Relaxed structures from a DFT study of the reaction Ni(CH2CHCH2)2* → Ni(CH2CHCH2)(CH2CHCH)* + H* on Ni-terminated δ-Ni2Si(100) (axes b < a < c) precovered with 2.9 N(CH3)2 per nm²

They can include metastable forms and reference structures, such as a clean host or a free molecule. Learned potentials proposed many of the starting structures, and made any amorphous part.

A slab (C6H18N3Ni48Si24), relaxed in rev-vdW-DF2 with the first 32 atoms held:
99
Lattice="10.2355 0 0 -0.551 10.2207 0 0 0 25" pbc="T T F"
Ni 0.311 1.679 6
Ni 7.85 4.234 6
Ni 5.154 6.789 6
Ni 2.457 9.344 6
Ni 4.737 0.949 6.646
Ni 2.041 3.504 6.646
Ni 9.58 6.059 6.646
Ni 6.883 8.614 6.646
Si 9.008 0.055 6.872
Si 6.311 2.61 6.872
Si 3.615 5.165 6.872
Si 0.918 7.72 6.872
Si 2.542 1.332 7.232
Si -0.155 3.887 7.232
Si 7.384 6.443 7.232
Si 4.687 8.998 7.232
Ni 8.507 2.226 7.459
Ni 5.81 4.782 7.459
Ni 3.114 7.337 7.459
Ni 0.417 9.892 7.459
Ni 6.777 0.401 8.104
Ni 4.081 2.956 8.104
Ni 1.384 5.511 8.104
Ni 8.923 8.067 8.104
Ni 0.762 2.154 8.508
Ni 8.3 4.709 8.508
Ni 5.604 7.264 8.508
Ni 2.907 9.819 8.508
Ni 9.268 0.329 9.154
Ni 6.571 2.884 9.154
Ni 3.874 5.439 9.154
Ni 1.178 7.994 9.154
Si 2.294 3.78 9.312
Si 9.842 6.326 9.33
Si 7.127 8.894 9.346
Si 5.004 1.209 9.361
Si 8.737 2.475 9.769
Si 6.042 5.019 9.798
Si 3.337 7.575 9.782
Si 0.64 10.133 9.782
Ni 2.783 1.581 9.884
Ni 0.086 4.147 9.943
Ni 7.616 6.695 9.89
Ni 4.913 9.231 9.966
Ni 7.18 0.829 10.511
Ni 4.502 3.374 10.524
Ni 1.831 5.979 10.591
Ni 9.296 8.485 10.584
Ni 5.167 6.842 11.028
Ni 2.528 9.388 11.004
Ni 0.352 1.749 11.061
Ni 7.909 4.28 11.072
Ni 2.012 3.502 11.53
Ni 4.723 0.914 11.613
Ni 9.553 6.035 11.562
Ni 6.849 8.571 11.598
Si 2.537 1.334 12.184
Ni 8.453 2.179 12.166
Ni 5.778 4.76 12.202
Si 3.544 5.097 12.187
Si 7.368 6.428 12.192
Si 0.818 7.642 12.155
Ni 0.418 9.87 12.152
Si 8.414 10.204 12.16
Si 6.231 2.561 12.345
Si -0.195 3.823 12.325
Ni 3.031 7.293 12.31
Si 4.692 8.997 12.377
Ni 6.799 0.403 12.862
Ni 4.028 2.942 12.881
Ni 1.346 5.463 12.988
Ni 8.891 8.067 13.048
N 3.917 8.227 13.875
N 0.205 4.212 14.098
H 2.433 9.723 14.11
H 5.421 6.756 14.151
H 1.692 2.713 14.345
H 8.8 5.529 14.323
C 4.702 7.338 14.743
C 3.033 9.042 14.723
H 0.152 9.849 14.749
C 0.917 3.222 14.93
C 9.383 4.823 14.922
N 8.92 8.342 14.863
H 0.207 2.473 15.325
H 8.711 4.042 15.325
H 4.023 6.633 15.254
H 2.351 8.377 15.28
H 7.46 6.924 15.4
H 3.63 9.635 15.441
H 5.24 7.93 15.501
C 9.659 9.433 15.459
H 9.532 0.038 15.771
H 1.401 3.736 15.778
H 9.839 5.373 15.762
C 8.024 7.759 15.829
H 7.3 8.509 16.217
H -0.04 9.095 16.372
H 8.587 7.386 16.712
